- N on O's site with added F near the interface of amorphous Al2O3 on amorphous InGaZnO4, 0.2 Å into the amorphous InGaZnO4 from interface 1: TASK (remark: one site in one model; a metastable level in HSE06; its depth differs with its charge; the same calculation in HSE06 missed its lab check) Et − Ev (+1/0), a-InGaZnO₄ 1.16 eV
- O vacancy with added NH near the interface of amorphous SiO₂ on amorphous InGaZnO₄, 0.3 Å into the amorphous SiO2 from interface 1: r²SCAN (remark: one site in one model; one charge is only metastable; the passivant doesn't stay bonded at the defect; includes a wider rearrangement of the stack; an unsure charge correction; the same calculation in HSE06 missed its lab check) Et − Ev (+4/+3), a-InGaZnO₄ -0.36 eV
- W on Ga's site with added H near the interface of amorphous HfO2 on amorphous InGaZnO4, 6.1 Å into the amorphous InGaZnO4 from interface 1: HSE06 (remark: one site in one model; one charge is only metastable; the glass itself may hold the carrier; includes a wider rearrangement of the stack; an unsure charge correction; not checked against measurements) Et − Ev (+4/+3), a-InGaZnO₄ 3.40 eV, Et − Ev (+4/+2), a-InGaZnO₄ 3.31 eV, Et − Ev (+3/+2), a-InGaZnO₄ 3.21 eV